Computed values

Q: What does MACE-MPA-0 (machine-learned potential) give for LiNbO3 (space group C2/m)?
A: The energy relative to the R-3 structure is 31.80 meV/atom.